First-principles data

Task: estimate the DFT (r2SCAN) result for C15b ZrCu5.
Answer: energy of formation -0.14 eV/atom

Task: estimate the LAK result for Si2CGe [#186].
Answer: energy of formation 0.44 eV/atom

Q: What does TPSS give for CaCuMgSi2 [#119]?
A: The energy of formation is -0.32 eV/atom.

Q: What does DFT (r2SCAN) give for ZrTi2Pt3GeSi2 [Cm]?
A: The energy of formation is -1.06 eV/atom.

Q: What does rVV10 give for Ca2Ge4As3P [#6]?
A: The energy of formation is -0.45 eV/atom.

Task: estimate the hybrid DFT (HSE06) result for NbSiC2 [#186] (remark: doubtful: it includes the strain energy of another functional's geometry).
Answer: energy of formation 0.11 eV/atom

Task: estimate the SCAN result for GaAlSb2 [#160] (remark: doubtful: it includes the strain energy of another functional's geometry).
Answer: energy of formation -0.18 eV/atom

Task: estimate the SevenNet-0 (machine-learned potential) result for InSnSb [#156].
Answer: energy of formation -0.02 eV/atom